Computed values

Co₃B₇O₁₃Br (F222) by hybrid DFT (HSE06) => largest magnitude of the magnetisation integrated over one Co-centred atomic sphere 2.62 μ_B
TlBiMn₂O₆ (R3) by hybrid DFT (HSE06) => largest magnitude of the magnetisation integrated over one Mn-centred atomic sphere 4.01 μ_B
Sr₆La₃Cu₃Ti₃O₂₀ (Cm) by hybrid DFT (HSE06) => largest magnitude of the magnetisation integrated over one Cu-centred atomic sphere 1.00 μ_B, largest magnitude of the magnetisation integrated over one O-centred atomic sphere 0.16 μ_B
NaPtIrO₆ (P3̄1c) by hybrid DFT (HSE06) => largest magnitude of the magnetisation integrated over one Ir-centred atomic sphere 0.67 μ_B, largest magnitude of the magnetisation integrated over one O-centred atomic sphere 0.24 μ_B